Computed values

- AuAg2In (space group P-3m1): LDA+SOC (remark: doubtful) electronic DOS in a window of about ±0.2 eV centered on the Fermi energy 0.338 states/eV per atom, average Fermi velocity 8.789 10⁵ m/s
- α-diplatinum silicide, at 8 gigapascals: DFT (PBE) electronic DOS in a window of about ±0.2 eV centered on the Fermi energy 0.253 states/eV per atom, average Fermi velocity 10.34 10⁵ m/s, polarization-averaged intraband plasma energy 7.196 eV, Drude plasma frequency for light polarized in the basal plane 6.025 eV, free-carrier plasma energy in the c direction 9.096 eV, bulk resistivity × MFP, directional mean 10.81 10⁻¹⁶ Ω m²
- C15 Mo2Zr: WC+SOC electronic DOS in a window of about ±0.2 eV centered on the Fermi energy 0.551 states/eV per atom
- TiNbMoAl5 (space group P4/mmm): DFT (PBEsol) electronic DOS in a window of about ±0.2 eV centered on the Fermi energy 0.587 states/eV per atom
- fluorite-type Sn2Pt: SCAN electronic DOS in a window of about ±0.2 eV centered on the Fermi energy 0.291 states/eV per atom, average Fermi velocity 9.233 10⁵ m/s
- B2 RuZr (space group Pm-3m): DFT (PBE) electronic DOS in a window of about ±0.2 eV centered on the Fermi energy 0.314 states/eV per atom, average Fermi velocity 6.586 10⁵ m/s, Voigt–Reuss–Hill shear modulus 80.10 GPa, Young's modulus (Voigt–Reuss–Hill average) 209.7 GPa, stiffness matrix element C11 333.8 GPa, stiffness matrix element C12 107.9 GPa
- L12 Ga3Sc (space group Pm-3m): r²SCAN+rVV10 electronic DOS in a window of about ±0.2 eV centered on the Fermi energy 0.409 states/eV per atom
- fluorite-type platinum dialuminide: DFT (r2SCAN) electronic DOS in a window of about ±0.2 eV centered on the Fermi energy 0.375 states/eV per atom, average Fermi velocity 10.36 10⁵ m/s